Calculated properties

MgZnO2 (space group P-4m2) (-0.5% biaxial strain in the (001) plane) was studied in rigid-ion Morse (force field), where its lowest zone-centre optic mode frequency (negative when imaginary) equals 194.7 cm^-1. rhombohedral LuCs3Cl3Br3 (space group R3m, no. 160) (under an applied pressure of 0.5 GPa) was studied in DFT-PBEsol, where its lattice constant a equals 8.186 angstrom, its lattice parameter c equals 20.69 angstrom, its ρ equals 3.816 g/cm³, its mean nearest-neighbour distance equals 2.868 angstrom, its shortest Br–neighbor distance in the first coordination shell equals 2.710 angstrom and its longest Br bond length in the first coordination shell equals 2.710 angstrom. Within PET-OMat-S (machine-learned potential), tetragonal AlFe6PN2 (space group I-42m, no. 121) is found to have a second-order elastic constant C44 of 60.72 GPa. Within PET-OMat-S (machine-learned potential), Sm2AuAgSb4 (space group P-4m2) (remark: not the ground state; without LO-TO splitting) is found to have a top zone-centre optical mode of 146 cm^-1. Within WC, orthorhombic CsO (space group Immm, no. 71) ([001] axis strained uniaxially by +3%) is found to have a hole effective mass (harmonic mean over directions) of 1.545 mₑ. Within DFT-PBE, tetragonal AlNi6Ru (space group P4/mmm, no. 123) (ε = +1.6% along [110], all other strain components zero) is found to have a mean nearest-neighbour distance of 2.542 angstrom, a shortest Ni–neighbor distance in the first coordination shell of 2.541 angstrom and a longest Ni bond length in the first coordination shell of 2.569 angstrom. cubic perovskite TiSrO3 (under an applied pressure of 6 GPa) was studied in DFT-PBEsol (remark: doubtful), where its hole effective mass (harmonic mean over directions) equals 1.088 mₑ. Within PBE+D3(BJ), Sr3Ga2O5Cl2 (space group I4/mmm) is found to have a hole effective mass (harmonic mean over directions) of 1.494 mₑ.